According to r2SCAN, heavily H-doped In₂O₃ (Ia-3) with 2.08% substitution on the O sublattice (9.5×10²⁰ cm⁻³) (periodic array of neutral dopants, at the undoped r2SCAN lattice, no spin-orbit coupling) (remark: not checked against measurements) has a number of delocalised electrons contributed per dopant of 1.
According to r2SCAN, ZnO (P63mc) at a doping level of 2.6×10²¹ cm⁻³ (6.25% substitution of Zn by Ga) (periodic array of neutral dopants, at the undoped r2SCAN lattice, no spin-orbit coupling) (remark: not checked against measurements) has a number of delocalised electrons contributed per dopant of 1.
According to r2SCAN, InAs (F-43m) with Si on 3.12% of the In sites (5.6×10²⁰ cm⁻³) (periodic array of neutral dopants, at the undoped r2SCAN+rVV10 lattice, no spin-orbit coupling) (remark: not checked against measurements) has a number of delocalised electrons contributed per dopant of 1.
According to r2SCAN, ZnO (space group P6_3mc) doped with 5.9×10²⁰ cm⁻³ of Al replacing 1.39% of the Zn atoms (periodic array of neutral dopants, at the undoped r2SCAN lattice, no spin-orbit coupling) (remark: not checked against measurements) has a number of delocalised electrons contributed per dopant of 1.